Simulation summary

HSE06 on r²SCAN geometries gives an In atom (bonded to 6 O at 2.09 to 2.31 Å) (the higher in coupling of 2 such) in amorphous InGaZnO_x (In/Ga/Zn molar ratio 10/1/1) (quenched structure 5, no defects) (remark: such values missed their lab check, which had only other elements; a learned potential made the glass) an indium-115 quadrupolar coupling C_Q of 222 MHz.
HSE06 on r²SCAN geometries gives an In atom (bonded to 5 O at 2.08 to 2.23 Å) in amorphous InGaZnO_x (In/Ga/Zn molar ratio 3/2/1) (quenched structure 5, no defects) (remark: such values missed their lab check, which had only other elements; a learned potential made the glass; the sign means little, as η is near 1) an indium-115 quadrupolar coupling C_Q of 234 MHz.
LAK on r²SCAN geometries gives an In atom (bonded to 5 O and 1 H; to 6 O without the defect; 2.01 Å from the defect) at an O vacancy holding one H (charge +1; as H on metal; the missing O was bonded to 1 In and 2 Ga; nearest metals Ga at 2.0 Å, In at 2.1 Å, Ga at 3.0 Å, Ga at 3.1 Å and Ga at 3.6 Å) in amorphous In-Ga oxide (In:Ga = 1:5) (remark: such values missed their lab check, which had only other elements; a learned potential made the glass) an indium-115 quadrupolar coupling C_Q of 207 MHz.
LAK on r²SCAN geometries predicts that an In atom (bonded to 6 O; 3.81 Å from the defect) at interstitial H (charge -1; as H on metal; nearest metals Ga at 1.8 Å, In at 2.0 Å, In at 2.7 Å, Ga at 3.2 Å and In at 3.4 Å) in amorphous In-Ga oxide (In:Ga = 1:2) (remark: such values missed their lab check, which had only other elements; a learned potential made the glass; usually not the lowest form at this charge) has an indium-115 quadrupolar coupling C_Q of -92 MHz.
HSE06 on r²SCAN geometries gives an In atom (bonded to 5 O at 2.04 to 2.18 Å) in amorphous In-Zn oxide (In:Zn = 2:1) (defect-free, quenched sample 5) (remark: such values missed their lab check, which had only other elements; a learned potential made the glass; the sign means little, as η is near 1) an indium-115 quadrupolar coupling C_Q of 193 MHz.
HSE06 on r²SCAN geometries gives an In atom (bonded to 5 O at 2.06 to 2.29 Å) in amorphous In-Zn oxide (In:Zn = 5:1) (defect-free, quenched sample 4) (remark: such values missed their lab check, which had only other elements; a learned potential made the glass) an indium-115 quadrupolar coupling C_Q of -216 MHz.
r²SCAN gives an In atom (bonded to 6 O; 3.40 Å from the defect) at interstitial H (charge -1; as a hydroxyl; nearest metals Zn at 2.3 Å, In at 2.6 Å, In at 2.6 Å, Zn at 2.9 Å and In at 3.0 Å) in amorphous InGaZnO_x (In/Ga/Zn molar ratio 4/1/1) (remark: such values missed their lab check, which had only other elements; a learned potential made the glass; it may ionize in a larger cell; metals trap two of the electrons, and in HSE06 such forms are almost never as stable as charge +1) an indium-115 quadrupolar coupling C_Q of -187 MHz and an EFG asymmetry parameter η of 0.52.
HSE06 on r²SCAN geometries predicts that an In atom (bonded to 5 O at 2.05 to 2.28 Å) (the lower in coupling of 2 such) in amorphous-phase In2O3 (quenched structure 5, no defects) (remark: such values missed their lab check, which had only other elements; a learned potential made the glass) has an indium-115 quadrupolar coupling C_Q of -160 MHz.
HSE06 on r²SCAN geometries gives an In atom (bonded to 5 O; to 6 O without the defect; 2.28 Å from the defect) at an O vacancy holding one H (charge -1; as H on metal; the missing O was bonded to 1 In and 3 Zn; nearest metals Zn at 1.9 Å, Zn at 2.1 Å, In at 2.3 Å, Zn at 2.4 Å and Zn at 2.8 Å) in amorphous In-Zn-O with In:Zn = 1:2 (remark: such values missed their lab check, which had only other elements; a learned potential made the glass; it may ionize in a larger cell; metals trap two of the electrons, and in HSE06 such forms are almost never as stable as charge +1) an indium-115 quadrupolar coupling C_Q of 329 MHz.
r²SCAN gives an In atom (bonded to 6 O; 2.80 Å from the defect) at interstitial H (charge -1; as a hydroxyl; nearest metals In at 2.6 Å, In at 2.7 Å, Ga at 2.7 Å, In at 2.8 Å and In at 3.0 Å) in amorphous InGaZnO_x (In/Ga/Zn molar ratio 2/1/2) (remark: such values missed their lab check, which had only other elements; a learned potential made the glass; it may ionize in a larger cell; metals trap two of the electrons, and in HSE06 such forms are almost never as stable as charge +1; includes a lasting rearrangement of the glass) an indium-115 quadrupolar coupling C_Q of -314 MHz and an EFG asymmetry parameter η of 0.33.
r²SCAN gives an In atom (bonded to 5 O; 3.93 Å from the defect) at interstitial H (charge -1; as H on metal; nearest metals In at 1.9 Å, In at 1.9 Å, In at 2.4 Å, In at 3.1 Å and In at 3.2 Å) in amorphous In-Ga-O with In:Ga = 3:1 (remark: such values missed their lab check, which had only other elements; a learned potential made the glass; usually not the lowest form at this charge) an indium-115 quadrupolar coupling C_Q of -158 MHz and an EFG asymmetry parameter η of 0.82.
r²SCAN predicts that an In atom (with a share of the trapped electrons; neighbours O at 2.05, 2.25 and 2.35 Å; H at 2.23 Å; nearest metal In at 2.91 Å; 1.71 Å from the defect) at an O vacancy with one H 2.6 Å away (charge -1; as H on metal; the missing O was bonded to 3 In and 1 Ga; the metals nearest to the vacant site are In at 1.7 Å, Ga at 2.2 Å, In at 2.2 Å, Ga at 2.5 Å and Ga at 3.5 Å) in amorphous In-Ga oxide (In:Ga = 2:1) (remark: such values missed their lab check, which had only other elements; a learned potential made the glass; metals trap two of the electrons, and in HSE06 such forms are almost never as stable as charge +1) has an indium-115 quadrupolar coupling C_Q of -435 MHz and an EFG asymmetry parameter η of 0.79.
HSE06 on r²SCAN geometries predicts that an In atom (bonded to 5 O; 3.50 Å from the defect) at interstitial H (charge -1; as H on metal; nearest metals In at 2.0 Å, In at 2.0 Å, Ga at 2.6 Å, Zn at 3.2 Å and In at 3.3 Å) in amorphous In-Ga-Zn oxide (In:Ga:Zn = 2:3:1) (remark: such values missed their lab check, which had only other elements; a learned potential made the glass; usually not the lowest form at this charge) has an indium-115 quadrupolar coupling C_Q of -307 MHz.
LAK on r²SCAN geometries predicts that an In atom (bonded to 6 O; 3.95 Å from the defect) at an O vacancy with one H 3.1 Å away (charge -1; as H on metal; the missing O was bonded to 3 Ga; the metals nearest to the vacant site are Ga at 1.6 Å, Ga at 2.3 Å, Ga at 2.6 Å, Ga at 3.0 Å and Zn at 3.2 Å) in amorphous InGaZnO_x (In/Ga/Zn molar ratio 1/4/1) (remark: such values missed their lab check, which had only other elements; a learned potential made the glass; it may ionize in a larger cell; metals trap two of the electrons, and in HSE06 such forms are almost never as stable as charge +1; includes a lasting rearrangement of the glass) has an indium-115 quadrupolar coupling C_Q of 325 MHz.
LAK on r²SCAN geometries predicts that an In atom (bonded to 6 O; 3.64 Å from the defect) at interstitial H (charge +1; as a hydroxyl; nearest metals Ga at 2.4 Å, Zn at 2.6 Å, In at 2.7 Å, Ga at 3.2 Å and Zn at 3.3 Å) in low-density amorphous InGaZnO4 (4.75 g/cm³) (remark: such values missed their lab check, which had only other elements; a learned potential made the glass; includes a lasting rearrangement of the glass) has an indium-115 quadrupolar coupling C_Q of -190 MHz.
LAK on r²SCAN geometries gives an In atom (bonded to 6 O; 3.71 Å from the defect) at an O vacancy holding one H (charge +1; as H on metal; the missing O was bonded to 4 In; nearest metals In at 2.1 Å, In at 2.2 Å, In at 2.6 Å, In at 2.6 Å and In at 3.7 Å) in amorphous InGaZnO_x (In/Ga/Zn molar ratio 3/1/1) (remark: such values missed their lab check, which had only other elements; a learned potential made the glass; the sign means little, as η is near 1) an indium-115 quadrupolar coupling C_Q of 180 MHz.